RhCdAuZn3 in I4/mmm | vdW-DF-C09 (remark: doubtful: it includes the strain energy of another functional's geometry) | RhAu2Zn3–RhCd2Zn3 mixing energy (P4/mmm endmembers as reference) -22.61 meV per atom